Simulation summary

rev-vdW-DF2 predicts that gaseous SeOF2 (from the crystal with space group Pca21, 4 formula units per primitive cell) (remark: the crystal's bond lengths may be wrong, to judge by measurements) has a dipole moment of 2.81 D, a lowest harmonic wavenumber of 226 cm-1, a mean Se-O bond length of 1.604 Å and a mean Se-F bond length of 1.788 Å.

ωB97X-D3(BJ) predicts that gaseous In(CH3CH(CH3)O)(CH3)2 has a dipole moment of 2.25 D.

ωB97M-V without VV10//ωB97X-D3(BJ) gives gaseous LaPhCl2 (name: dichloro(phenyl)lanthanum) a dipole moment of 4.49 D.

ωB97X-D3(BJ) gives gaseous WHCp2(SH) a dipole moment of 4.16 D.

rev-vdW-DF2 gives gaseous Yb(C11H24N3)(C5H5)2 (C11H24N3 has SMILES CC(C)[N-]C(=NC(C)(C)C)NC(C)C) (from the crystal with space group Pbca, 8 formula units per primitive cell) a dipole moment of 4.11 D, a mean Yb-N bond length of 2.267 Å and a mean Yb-C bond length of 2.616 Å.

rev-vdW-DF2 gives gaseous Al2(CH2SiMe3)4(dmae)2 (CH2SiMe3 has SMILES C[Si](C)(C)[CH2-]) (from the crystalline phase in C2/c with Z_prim = 2, hypothetical structure borrowing the In analogue's packing) a dipole moment of 1.21 D, a mean Al-O bond length of 1.909 Å, a mean Al-C bond length of 1.997 Å and a mean Al-N bond length of 2.455 Å.

rev-vdW-DF2 predicts that gaseous Lu(C9H15O2)3(phen) (C9H15O2 has SMILES CC(C)C(=O)C=C([O-])C(C)C) (from the crystalline phase in P21/c with Z_prim = 4, hypothetical structure borrowing the Dy analogue's packing) has a dipole moment of 6.17 D, a mean Lu-O bond length of 2.252 Å and a mean Lu-N bond length of 2.518 Å.

ωB97M-V without VV10//ωB97X-D3(BJ) predicts that gaseous Pd(NH2)(hfac) (name: amido(hexafluoroacetylacetonato)palladium) has a dipole moment of 1.27 D.